Computed values

Na2ThNpN4 (P2/m, #10) was studied in r²SCAN, where its m_h at 15° to [001] equals 0.78 mₑ, its hole mass along the b-axis equals 2.2 mₑ and its hole mass 15° off the bc-plane normal equals 8.6 mₑ.